DFT results

With HSE06, we obtain for WMo2Ge4Si2 in Fmm2 (remark: doubtful: it includes the strain energy of another functional's geometry) a formation energy of -0.21 eV/atom.
Calculations on magnesium at the strontium position (Mg(Sr)) (4-fold site) in SrHfO3 in Cmcm (12.5% Mg-doped) with revTPSS yield a calculated widest DOS gap near the Fermi level E_F of 4.164 eV and a calculated gap between the highest occupied and lowest unoccupied levels of 4.164 eV. In experiments on undoped SrHfO3 (cubic perovskite, Pm-3m), the band gap is 6.1 eV.
Calculations on the (11-20) surface of MgZn3S3Se in P3m1 (9.7 Å film) with HSE06 yield a calculated smallest direct gap of 3.413 eV.
Calculations on WTiSn2S8 in C2/m with vdW-DF3-opt1 yield a density of electronic states g(E) within roughly 0.4 eV on either side of the Fermi level of 0.424 states/eV per atom.
With LDA, we obtain for CrCo2Ga Heusler alloy a density of electronic states g(E) within roughly 0.4 eV on either side of the Fermi level of 1.086 states/eV per atom, a spin polarisation in the vicinity of the Fermi level of 72.93 % and a largest on-site spin moment of 1.472 μ_B.
With PBEsol+DMFT, we obtain for palladium at the platinum position (Pd(Pt)) in Ir2Pt in I4/mmm (1 of 9 replaced) a largest paramagnetic-state d-shell local moment at long times of 0.069 μ_B and a maximum equal-time d-shell moment of 0.819 μ_B.
Calculations on the AuIn (001) surface in Cmcm (d_slab = 6.4 Å) with PBEsol yield an E_surf of 0.92 J/m2.
Calculations on a neutral C-on-B antisite in CaPt2B2C in I4/mmm (30-atom cell, from the pure elements) with vdW-DF3-opt2 (remark: doubtful: it includes the strain energy of another functional's geometry) yield a defect formation energy of 2.04 eV.
With r2SCAN, we obtain for Zn2Si2As3Sb in C2 a calculated widest DOS gap near the Fermi level E_F of 1.008 eV and a calculated gap between the highest occupied and lowest unoccupied levels of 1.008 eV.
With PET-OMat-S (machine-learned potential), we obtain for the YRu2Ge2 (100) surface in I4/mmm (d_slab = 4.2 Å) an E_surf of 1.66 J/m2.
With PBEsol, we obtain for Zr2Ti3Si4 in P2_1/c a formation energy of -1.00 eV/atom.
With optB88-vdW, we obtain for the (100) surface of BaPdGe3 in I4mm (6.8 Å film) an electron work function of 3.75 eV.
Calculations on the TiNbGe (10-10) surface in P-62m (d_slab = 5.9 Å) with r2SCAN+SOC yield a density of electronic states g(E) within roughly 0.2 eV on either side of the Fermi level of 1.163 states/eV per atom.
Calculations on the Mg3La3IrPd2 (10-10) surface in P-62m (d_slab = 13.0 Å) with v2-sregTM yield an electron work function of 2.89 eV.
With r2SCAN, we obtain for the InGa2As2Sb (100) surface in Imm2 (d_slab = 8.4 Å) a VBM depth below vacuum of 4.94 eV.
Calculations on the VNbO4 (001) surface in I4_1/a (d_slab = 10.1 Å) with r2SCAN+D3(BJ)-ATM yield a VBM depth below vacuum of 4.89 eV.
With r2SCAN, we obtain for Au3CuSn4 in P-3m1 a density of electronic states g(E) within roughly 0.4 eV on either side of the Fermi level of 0.340 states/eV per atom.
Calculations on Zr substituting for Ta (10-fold site) in Ta2RuSi2 in C2/m (1 in 12) with HSE06 yield a density of electronic states g(E) within roughly 0.4 eV on either side of the Fermi level of 0.348 states/eV per atom.
Calculations on Cd5S2Se2Te in Cm with HSE06 yield a calculated smallest direct gap of 1.222 eV.
Calculations on a slab model of the (110) surface of PdCd (thickness ≈ 11 Å, Zn substituted for the outermost Cd) with PBEsol (remark: doubtful) yield a density of electronic states g(E) within roughly 0.2 eV on either side of the Fermi level of 0.403 states/eV per atom.
Calculations on magnesium at the copper position (Mg(Cu)) (site 2 of 2) in Ni2Ag2Cu2Al9 in P3m1 (1 of 6 replaced) with r2SCAN yield a cell parameter a of 4.192 Å, a c-axis length of 15.22 Å, a mean dopant–neighbour distance over the 11 closest atoms of 2.725 Å and a relative change in volume per atom of 1.720 %.
With r2SCAN+rVV10, we obtain for OsTlOCl4 in C2/m an atomic volume of 21.5 A^3/atom.
Calculations on SrIrRhO6 in P312 with PBEsol+SOC yield a density of electronic states g(E) within roughly 0.4 eV on either side of the Fermi level of 0.678 states/eV per atom and a largest on-site spin moment of 0.040 μ_B.
With PBEsol, we obtain for aluminum at the zinc position (Al(Zn)) in NiZnAs in F-43m (1 of 8 replaced) a ΔE_sub of -0.81 eV.